DFT results

According to r2SCAN+D3(BJ), TaNbS2Se2 (P3m1) has a lowest q = 0 optical phonon frequency ν$_{opt}$ (minus sign if imaginary) of 19.74 cm⁻¹. According to EAM (force field), tetragonal Pt$_{8}$NiPd (P4/m) (-1.6% biaxial strain in the (001) plane) has an energy relative to the unstrained structure of 5.886 meV atom⁻¹ and a mean in-plane stress σ$_{∥}$ (positive = tensile) of -4.083 GPa.